Simulation summary

[HSEsol] La4SiGeS2 (I-4m2, no. 119): average volume per atom = 27.2 Å³ per atom
[r2SCAN+D3(BJ)] GaSeI (P21/m, no. 11): average volume per atom = 32.4 Å³ per atom
[r2SCAN] Ta3Mo (Cmmm): average volume per atom = 17.3 Å³ per atom
[r2SCAN] BeZnPb2Sb3P (P1, no. 1): average volume per atom = 28.7 Å³ per atom